Calculated properties

Crystal; System; Method; Remark; Result
reaction Zr(cyclo[CCHCHCHCH])(CH3)2(Cp)* → Zr(CH3)2(Cp)* + cyclo[CCHCHCHCH]* on Al-terminated D023-ZrAl3(110); -; optB88-vdW//rev-vdW-DF2; this method puts whole depositions too far uphill; ΔE_r (each adsorbed species calculated separately) -0.02 eV
F-terminated Si(110) (one F per surface Si atom); etch step F2(g) → F (on a further Si) + F (on the site's neighbour Si), with the surface's Si-Si parted (the first reaction of F2 near the Si-Si chain bond of (*Si)(*SiF)2SiF), simulation box with 1.25 nm² in-plane area; r2SCAN+rVV10; its k-points omit Γ, so the gap may be too wide; "calculated band gap of the thin slab before the reaction step, including surface states 2.00 eV; calculated E_g of the thin slab at the TS, surface states included 0.80 eV; calculated gap between the highest occupied and lowest unoccupied levels of the thin slab with adsorbed products, including surface states 2.01 eV"
gas-phase dissociative electron attachment e⁻ + Cr(CO)5(CNMe) → Cr(CO)5 + CNMe⁻ (as loosely held pieces); CNMe: methyl isocyanide; ωB97M-V//ωB97X-D3(BJ); not checked against measurements; thermodynamic threshold (T = 0 K) 2.03 eV
gaseous Ni(CO)2(NH3); name: amminedicarbonylnickel; binary-encounter-Bethe (BEB) theory on Hartree-Fock orbitals with an ωB97M-V threshold; "not checked against measurements; its ionization threshold is unsure"; "rate coefficient for ionization by electron impact (Maxwell–Boltzmann distribution, k_BT_e = 2 eV) 5e-16 m³/s; rate coefficient for ionization by electron impact (Maxwell–Boltzmann distribution, k_BT_e = 3 eV) 2.7e-15 m³/s; rate coefficient for ionization by electron impact (Maxwell–Boltzmann distribution, k_BT_e = 5 eV) 1.4e-14 m³/s"
gallium zinc oxide (amorphous, 1 Ga per 2 Zn); "Ga atom (bonded to 4 O; 3.30 Å from the defect) at interstitial H (charge -1; as a hydroxyl; nearest metals Zn at 2.4 Å, Zn at 2.4 Å, Zn at 2.7 Å, Zn at 2.9 Å and Ga at 3.3 Å)"; LAK on r2SCAN geometries; "such values missed their lab check; a learned potential made the glass; metals trap two of the electrons, and in HSE06 such forms are almost never as stable as charge +1; includes a lasting rearrangement of the glass; the sign means little, as η is near 1"; ⁷¹Ga quadrupolar coupling constant C_Q -6.5 MHz
freestanding (101)-oriented tetragonal HfO2 (P42/nmc) thin film with a thickness of 5 cation layers; H2O adsorbed on both surfaces at 4 per 45 Å² each, indexed to lattice parameters 3.6, 3.6 and 5.2 Å; one-shot HSE06 on r2SCAN+rVV10 orbitals and geometries; "the same calculation in r2SCAN+rVV10 missed its lab check; the bare film is only metastable; it may have no barrier to the lower form; only metastable"; integral adsorption energy per H2O, starting from the uncovered film (negative for exothermic uptake) -1.039 eV
one Fe atom on free-standing monolayer 1H-MoSe2 with a vacancy of one Mo and all its six Se neighbours; -; RPBE on r2SCAN+rVV10 geometries; "not checked against measurements; the empty opening is metastable; a trap on the path costs more to leave; assumes that the spin changes freely; leaving the opening costs more"; out-of-plane migration barrier through the layer from the landing site 0.09 eV
gaseous Sc(NHMe)3; name: tris(methylamido)scandium; PBE0-D3(BJ)//ωB97X-D3(BJ); "not checked against measurements; the ion is at best metastable"; "adiabatic electron affinity E_ea 0.14 eV; anion VDE 0.49 eV"
interstitial hydrogen in amorphous indium tin oxide (In:Sn = 9:1); mean across sites; HISS; "a learned potential made the glass; not checked against measurements; some of its traps are shallow in r2SCAN, and may ionise in a larger cell"; E_rel of OH next to two trapped electrons (charge -1, hydride taken as zero) -0.02 eV
freestanding (0001)-oriented film of wurtzite ZnO (P63mc, 6 cation layers thick); 2×2 lateral cell of 36 Å², positive face decorated with OH⁻ and negative face with H⁺, 2 per face per cell; r2SCAN+rVV10; "the same calculation in HSE06 missed its lab check; sensitive to the arrangement of H; the k-mesh can miss a band edge"; "bulk-based ionization potential (IP) of the positive polar face 4.32 eV; ionization energy from the bulk VBM at the negative polar surface 4.85 eV"
antipolar orthorhombic (Pbca) ZrO2 with Ce on 12.5% of the cation sites; clamped to the polar phase's (001) plane at 0% biaxial strain, in its own lowest orientation, one quasi-random Zr28Ce4O64 cell; r2SCAN meta-GGA; not checked against measurements; "shortest axis of the pseudocubic unit cell 5.105 Å; intermediate pseudocubic lattice parameter 5.123 Å; length of the longest pseudocubic cell edge 5.323 Å"
O on N's site with added H near the interface of Al2O3 on GaN(0001); at a depth of 4.1 Å in GaN, measured from interface 1 between its Ga face (0001) and Al2O3; TASK; "one site in one model; the passivant doesn't stay bonded at the defect; its depth differs with its charge; the same calculation in HSE06 missed its lab check"; +2/0 trap level above the GaN valence band edge 2.03 eV